r2SCAN predicts that anti-CdI2-type dititanium monoxide [P-3m1, no. 164] has a density of 5.11 g/cm³, a cohesive energy of 6.05 eV/atom and a states at Fermi level of 0.31 per eV per atom. As measured, Ti2O (P-3m1) has a density of 5 g/cm³ (hexagonal, X-ray density).
r2SCAN gives In2ZnGeN4 [I-42m, no. 121] a bulk modulus of 158 GPa.